Calculations on monoclinic BaAu2PbO4 (C2/m) (-0.75% isotropic strain within the (001) plane) with GGA-PBE yield a volume of 20.1 Å3/atom.
With GGA-PBEsol, we obtain for CsKMgS2 (P-4m2) (remark: doubtful) a harmonic mean of the directional hole effective masses of 2.513 m₀.